Formula, Space group, Method, Result
AcH₃O₃, "P6₃/m, no. 176", r2SCAN, O–H nearest-neighbor distance 0.96 Å; Ac–O nearest-neighbor distance 2.63 Å
LaO₈Rh₄, "C2/m, no. 12", r2SCAN, Rh–O nearest-neighbor distance 1.99 Å; La–O nearest-neighbor distance 2.48 Å
Au₃Y, "Fm-3m, no. 225", r2SCAN, Au–Au nearest-neighbor distance 2.96 Å; Y–Au nearest-neighbor distance 2.96 Å
Ag₂SrZn, "Cmcm, no. 63", r2SCAN, Ag–Zn nearest-neighbor distance 2.60 Å; Sr–Ag nearest-neighbor distance 3.39 Å
HfZr2Pt, P4/mmm, r2SCAN, Zr–Pt nearest-neighbor distance 2.89 Å; Hf–Zr nearest-neighbor distance 3.09 Å
Cs₂MnPo₂, "Ibam, no. 72", r2SCAN+rVV10, Mn–Po nearest-neighbor distance 2.84 Å; Cs–Po nearest-neighbor distance 3.87 Å
indium orthotantalate (InTaO₄), "C2/m, no. 12", r2SCAN, Ta–O nearest-neighbor distance 1.81 Å; In–O nearest-neighbor distance 2.06 Å
BaMg₈Zn₄, "I4/mmm, no. 139", r2SCAN, Zn–Zn nearest-neighbor distance 2.77 Å; Mg–Zn nearest-neighbor distance 2.87 Å; Mg–Mg nearest-neighbor distance 2.96 Å; Ba–Mg nearest-neighbor distance 3.52 Å
LiMgO₄Rh, "Imma, no. 74", r2SCAN, Rh–O nearest-neighbor distance 1.89 Å; Li–O nearest-neighbor distance 1.98 Å; Mg–O nearest-neighbor distance 2.06 Å
PRu₂Zn₂, "P4/mbm, no. 127", r2SCAN, Ru–P nearest-neighbor distance 2.24 Å; Zn–Zn nearest-neighbor distance 2.53 Å
Al₂Au₂Sn, "P6₃/mmc, no. 194", r2SCAN, Au–Al nearest-neighbor distance 2.54 Å; Au–Sn nearest-neighbor distance 2.87 Å
Al₄AuCa₂Cu₃, "P-4m2, no. 115", r2SCAN, Cu–Al nearest-neighbor distance 2.45 Å; Au–Al nearest-neighbor distance 2.53 Å; Ca–Cu nearest-neighbor distance 3.19 Å
Ca₂Rb₂S₆U, "C2/m, no. 12", r2SCAN+rVV10, U–S nearest-neighbor distance 2.56 Å; Ca–S nearest-neighbor distance 2.82 Å; Rb–S nearest-neighbor distance 3.30 Å
CoGdNaO₆W, "P2₁, no. 4", r2SCAN+U, W–O nearest-neighbor distance 1.81 Å; Co–O nearest-neighbor distance 2.07 Å; Gd–O nearest-neighbor distance 2.29 Å; Na–O nearest-neighbor distance 2.31 Å
H₄Na₂Ni, "I4/mmm, no. 139", r2SCAN, Ni–H nearest-neighbor distance 1.51 Å; Na–H nearest-neighbor distance 2.42 Å
CaH₆HoNa, "P-6, no. 174", r2SCAN, Ho–H nearest-neighbor distance 2.21 Å; Na–H nearest-neighbor distance 2.23 Å; Ca–H nearest-neighbor distance 2.29 Å
Ba5Sr6, Immm, r2SCAN, Sr–Sr nearest-neighbor distance 4.03 Å; Ba–Sr nearest-neighbor distance 4.08 Å
Ga₅Ir₂Sc₅, "Immm, no. 71", r2SCAN, Ir–Ga nearest-neighbor distance 2.49 Å; Ga–Ga nearest-neighbor distance 2.53 Å; Sc–Ir nearest-neighbor distance 2.75 Å
AuSnGeTe3, P21/m, r2SCAN+rVV10, Au–Te nearest-neighbor distance 2.66 Å; Ge–Te nearest-neighbor distance 2.88 Å; Sn–Te nearest-neighbor distance 3.00 Å
Ca₂F₉LiRb₃, "P-3m1, no. 164", r2SCAN, Li–F nearest-neighbor distance 2.05 Å; Ca–F nearest-neighbor distance 2.21 Å; Rb–F nearest-neighbor distance 3.00 Å
AlPtZr, "P-62m, no. 189", r2SCAN, Pt–Al nearest-neighbor distance 2.61 Å; Zr–Pt nearest-neighbor distance 2.82 Å
AuCa₂In, "P4/mmm, no. 123", r2SCAN, Ca–Au nearest-neighbor distance 3.12 Å; Ca–In nearest-neighbor distance 3.36 Å
Ti8C3N, P63mc, r2SCAN, Ti–C nearest-neighbor distance 2.07 Å; Ti–N nearest-neighbor distance 2.09 Å
Ca₂Ge₃Ir₄Sn, "P-4m2, no. 115", r2SCAN, Ir–Ge nearest-neighbor distance 2.45 Å; Ir–Sn nearest-neighbor distance 2.58 Å; Ca–Ge nearest-neighbor distance 3.22 Å